First-principles data

- wolframite-type GaTaO4: MACE-MPA-0 (machine-learned potential) (remark: without LO-TO splitting) highest optical phonon frequency at Γ 796 cm^-1
- rhombohedral In3GaYN5 in R3m, no. 160: BLYP hole effective mass mh* harmonically averaged over directions 0.419 mₑ
- K4SbTaO6 in P3: LDA calculated Eg^dir 2.981 eV
- Sr2HfZrO6 in I4/m, -3% biaxial strain in the (110) plane, other dimensions held: HSE06 calculated VBM–CBM gap 5.54 eV